DFT results

According to r²SCAN+rVV10, the reaction RuEt(CO)2* + H2 → RuH(CO)2* + C2H6 on amorphous HfO2 with 6.7 OH per nm², carrying the product of O-H* + RuCpEt(CO)2 → O-RuEt(CO)2* + CpH (1.19 nm² cell) (remark: not checked against measurements; one patch of a glass that a learned potential made; the precursor's own reaction is doubtful) has a TS energy relative to separated reactants of 0.42 eV, a greatest barrier out of a local minimum on the reaction path of 0.29 eV, an E(adsorbed products) − E(separated reactants) of -0.71 eV and an overall energy change of reaction from isolated reactants to isolated products of -0.74 eV. At the r²SCAN+rVV10 level, the reaction SiH2(NEt2)2 → SiH2(NEt2)* + NEt2* (SiH2(NEt2)2 = bis(diethylamino)silane) at a full inhibitor layer of butanethiol (bound by BuSH → C4H9S* + ½ H2; 6.1 per nm²) on clean tungsten (110) surface (1.48 nm² cell) (remark: not checked against measurements; from a constrained structure, not a true saddle; the inhibitors move aside, over an unknown barrier) shows a TS energy relative to separated reactants of 8.11 eV, an Ea from the adsorbed state of 8.58 eV and a change in transition-state energy on inhibition, inhibited minus uninhibited, most favourable site on each surface of 11.76 eV. According to transition-state theory on r²SCAN+rVV10, the reaction Ru(PhEt)(Et-chd) → C16H21Ru* + H* (by C-H scission; Ru(PhEt)(Et-chd) = (1-ethyl-1,4-cyclohexadiene)(ethylbenzene)ruthenium) on clean copper (111) surface (1.48 nm² cell, gas at 10 Pa) (remark: this method missed its lab check on sticking probabilities; a lower path may exist; with estimated vibrations) has a log10 of the pre-exponential factor for the reaction from the adsorbed state in s⁻¹ at 250 °C of 12.7 and a log10[k(250 °C)/s⁻¹] for the adsorbed precursor state reacting of 1.6. At the transition-state theory on optB88-vdW//r²SCAN+rVV10 level, Mo(CO)6 adsorbed on a full inhibitor layer of hexanethiol (bound by HexSH → C6H13S* + ½ H2; 5.6 per nm²) on bare TiN(100) (1.78 nm² cell) (remark: not checked against measurements; its electronic state is in doubt; with estimated vibrations) shows a base-10 logarithm of the rate constant for desorption of the intact molecule in s⁻¹ at 150 °C of 12.7. At the r²SCAN+rVV10 level, a full inhibitor layer of octylphosphonic acid (bound by OctPO3H2 → PC8H18O3* + ½ H2) on bare Ru(0001) (1.57 nm² cell, 5.7 molecules per nm²) (remark: this method missed its lab check on layers' densities and losses) shows a reaction energy per molecule, averaged over the layer of -2.67 eV. At the transition-state theory on HSE06-D3(BJ)//r²SCAN+rVV10 level, bis(ethylbenzene)molybdenum adsorbed on dried amorphous SiO2, with strained, exposed Si and 1.4 free OH per nm² (1.45 nm² cell, gas at 10 Pa) (remark: not checked against measurements; one patch of a glass that a learned potential made; the slab has a lower form) shows a log10 of the equilibrium fractional coverage of the molecular (non-dissociated) precursor state at 250 °C, ignoring its reactions of -5.6.